Calculations on a (11-20)-oriented Cd2Hg2SeTe3 surface (space group R3m, No. 160) (6.9 Å thin film) with PBE+D3(BJ) yield an electron affinity of 3.98 eV. Calculations on the (11-20) surface of GaBN2 (space group P3m1) (4.3 Å film) with vdW-DF-cx yield an electron affinity of 3.72 eV. Calculations on the (11-20) surface of Al2PAs (space group P3m1) (7.9 Å film) with r2SCAN+D3(BJ) yield an electron affinity of 3.81 eV. With PBE+D3, we obtain for an isolated sheet of 1T-tin(IV) selenide (3-layer) an electron affinity of 5.42 eV. In the lab, SnSe2 (P-3m1) shows an electron affinity of 5.18 eV (n-type). Calculations on a (1 0 0)-oriented Sn3Se2Te surface (space group Immm, No. 71) (4.4 Å thin film) with GGA-PBE yield an electron affinity of 3.70 eV. Calculations on the (100) surface of Ga2PAs (space group Pmn21) (5.9 Å film) with PBE+D3(BJ) yield an electron affinity of 4.38 eV. Calculations on a (1 0 0)-oriented HfZrS4 surface (space group I-4m2, No. 119) (7.6 Å thin film) with r²SCAN yield an electron affinity of 4.89 eV. Calculations on a (1 1 0)-oriented zinc-blende boron phosphide surface (space group F-43m, No. 216) (16.0 Å thin film) with PBEsol+D3 yield an electron affinity of 5.21 eV.